Simulation summary

Task: estimate the PET-OMat-S (machine-learned potential) result for SrMgScPt2 (I-4m2) (on the lattice of SrMgTiPt2).
Answer: lowest ω_opt(Γ) (< 0 if imaginary) 91.15 cm-1

Q: What does hybrid DFT (HSE06) give for Zn2AgAu2Sr (C2/m, monoclinic)?
A: The near-Fermi-level density of states (DOS, window half-width ≈ 0.4 eV) is 0.311 states/eV per atom.

Q: What does DFT (r2SCAN) give for NiTiGe (P4/nmm, tetragonal)?
A: The formation energy from the elements is -0.66 eV/atom.

Q: What does DFT (r2SCAN) give for SnPdBaSi2 (I4mm, tetragonal) ([001], [110] shear strain component = +3%)?
A: The calculated bandgap is 0.00 eV.

Q: What does DFT-PBEsol give for RhMg2Sr (R3m, rhombohedral)?
A: The direction-averaged ρλ is 18.87 10⁻¹⁶ Ω m², the ρλ figure of merit for basal-plane transport is 17.00 10⁻¹⁶ Ω m², the ρ × λ parallel to the c axis is 24.19 10⁻¹⁶ Ω m², the ν (Hill average) is 0.315, the vL (polycrystal) is 3.966 km/s and the shear sound speed (polycrystalline) is 2.060 km/s.

Task: estimate the DFT (LDA) result for Ca2Rh3P (R-3m).
Answer: near-Fermi-level density of states (DOS, window half-width ≈ 0.2 eV) 0.521 states/eV per atom

Task: estimate the MACE-MPA-0 (machine-learned potential) result for MnCoNi10 (C2/m).
Answer: atomic volume 11.1 A^3/atom

Task: estimate the DFT (LDA) result for AlIn3Sc2N6 (C2/m, monoclinic).
Answer: direction-averaged hole mass mh (harmonic mean) 0.464 m_0

Q: What does hybrid DFT (HSE06) give for Zn2AuCaSi (I4mm, tetragonal) (ε_[100] = -1.2%, uniaxial)?
A: The calculated bandgap is 0.00 eV.

Q: What does DFT (r2SCAN) give for AlNiCo2 (P4/mmm, tetragonal) (external pressure of 12 GPa)?
A: The net magnetization is 0.77 μB per atom.

Q: What does HISS give for Al2Ga2P2BiSb (Pmm2, orthorhombic)?
A: The elastic Debye temperature θD is 336.8 K.

Task: estimate the DFT (r2SCAN) result for InAgSe2O8 (C2/m, monoclinic).
Answer: calculated direct gap Eg,dir 1.664 eV

Q: What does TM give for ZnRb2GeS4 (I-42m, tetragonal)?
A: The formation energy from the elements is -0.97 eV/atom.

Task: estimate the PET-OMat-S (machine-learned potential) result for Sn3HgS2Te2 (Cm, monoclinic).
Answer: atomic volume 32.3 A^3/atom

Task: estimate the DFT (r2SCAN) result for BaRaSe2 (R-3m, rhombohedral).
Answer: lowest ω_opt(Γ) (< 0 if imaginary) 62.22 cm-1

Task: estimate the r²SCAN+SOC result for VTaGe (P4/nmm, tetragonal).
Answer: near-Fermi-level density of states (DOS, window half-width ≈ 0.2 eV) 0.549 states/eV per atom